Calculated properties

DFT (PBE) predicts that O₅SbTa (Cmmm) (P = 20 GPa) has a volume of 16.0 Å³ per atom.
MACE-MPA-0 (machine-learned potential) gives L12 Au₃Ni ([110] axis strained uniaxially by -1.5%) an energy relative to the unstrained cell of 1.295 meV/atom and a uniaxial stress, positive in tension of -1.772 GPa.